DFT results

- surface reaction cyclo[CH(SiI3)CHCHCHCH]* → (Cp)* + SiI3* over Ni/Si-terminated NiSi(010), axis setting b < a < c: harmonic transition-state theory on optB88-vdW//rev-vdW-DF2 (remark: the same calculation in rev-vdW-DF2 missed its lab check on barriers; an adsorbate has partly split) log10 of the backward rate constant in s⁻¹ (300 °C, per site at unit coverages) -4.5